the first intermediate in the aqueous cleavage of the Si-Si bond of SiH(GeH3)(SiH3)-SiH3 (a cluster model of SiGe) by F⁻ (3 further explicit waters, etchant at 1 mol/L, associative path; at this point: adduct) was studied in B3LYP-D4/C-PCM, where its length of the Si–Si bond to the leaving group equals 2.340 angstrom, its new Si–F bond length equals 1.910 angstrom and its angle subtended at the central atom by the added group and the leaving group equals 93 degrees.

Within scalar-relativistic LDA, the H + Ne system (two neutral atoms in free space) (lowest electronic state found, relative to the separated-atom limit) (remark: not checked against measurements) is found to have a two-body interaction energy at 0.25 Å separation of 168.4 eV, a two-body interaction energy at 0.3 Å separation of 109.6 eV, a two-body interaction energy at 0.35 Å separation of 73.24 eV, a two-body interaction energy at 0.4 Å separation of 50.07 eV, a two-body interaction energy at 0.45 Å separation of 34.96 eV and a two-body interaction energy at 0.5 Å separation of 24.94 eV.

Within B2GP-PLYP-D3(BJ)//ωB97X-D3(BJ), gaseous MoF5 (name: molybdenum pentafluoride) (remark: not checked against measurements) is found to have a vertical ionization potential of 10.19 eV, an adiabatic ionization energy of 9.97 eV, a vertical electron affinity (VEA) of 2.58 eV, an EA_adiab of 3.25 eV and a VDE (anion) of 3.77 eV.

Within RPBE//r2SCAN+rVV10, the etch step F2(g) → F (on a further Si and a further Si) + F (on a further Si), with the surface's Si-Si parted (the first reaction of F2 near the Si-Ge back bond of (*Ge)SiF3; once the site has reacted with 2 F2; Ge in place of two of the site's Si neighbours) on dimer-reconstructed Si(100)-(2×1) surface with each dimer atom capped by one F (A = 1.18 nm² per surface cell) (remark: not checked against measurements) is found to have an adsorption energy before reaction (negative if bound) of 0.14 eV and a ΔE_rxn (separated reactants → product) of -4.74 eV.